Zn5IrRh4 (P4/mmm) was studied in r2SCAN, where its 450 nm reflectance equals 49 %, its 550 nm reflectance equals 44 %, its 633 nm reflectance equals 44 % and its 650 nm reflectance equals 47 %.